Calculated properties

Compound & System & Theory & Remark & C_Q(²H) [MHz] & Electric field gradient asymmetry parameter \\
\hline
amorphous-phase InGaZnO$_{4}$ & H atom (of a hydroxyl; nearest O at 0.975 and 1.80 Å; its O has Zn at 2.10 Å (which has 5 O), In at 2.12 Å (6 O), In at 2.25 Å (6 O)) at interstitial H (charge -1; as a hydroxyl; nearest metals Zn at 2.1 Å, Ga at 2.4 Å, In at 2.5 Å, Zn at 2.6 Å and Zn at 2.7 Å) & LAK on r²SCAN geometries & such values missed their lab check, which had only other elements; a learned potential made the glass; metals trap two of the electrons, and in HSE06 such forms are almost never as stable as charge +1; includes a lasting rearrangement of the glass & 0.246 & 0.11 \\